The recoil ejection of OSiF2(OH) from the surface of a-SiO2 with free OH (reconstructed) + 5.5 HF nm⁻² (14.4 eV of recoil energy imparted along the outward normal to the entire OSiF2(OH) moiety, attached via 1 O–Si bond with its O lying 2.54 Å beneath the topmost atom, 1.45 nm² simulation cell, 0 K, single run) was studied in r2SCAN molecular dynamics (remark: a learned potential made the glass), where its magnetization integrated over the atomic spheres of the OSiF2(OH) at 134.36 fs equals 0.65 Bohr magnetons, its magnetization integrated over the atomic spheres of the OSiF2(OH) at 166.43 fs equals 0.15 Bohr magnetons and its magnetization integrated over the atomic spheres of the OSiF2(OH) at 203.07 fs equals 0.58 Bohr magnetons.